Simulation summary

CH₄N₂Te (Pnma) was studied in PBE0, where its calculated minimum vertical band gap equals 4.393 eV.
Within evGW0@r2SCAN, Mg₃Al₃Si₂TaO₁₄ (P321) is found to have a calculated minimum vertical band gap of 7.543 eV.